Calculated properties

| Formula | Symmetry | Method | Electronic DOS in a window of about ±0.2 eV centered on the Fermi energy [states/eV per atom] | Voigt–Reuss–Hill shear modulus [GPa] | E_Hill [GPa] | C11 [GPa] | C12 [GPa] | C13 [GPa] |
|---|---|---|---|---|---|---|---|---|
| MgY2GaO | P4/mmm, #123 | PBEsol | 0.632 | 52.42 | 130.7 | 188.0 | 26.38 | 58.98 |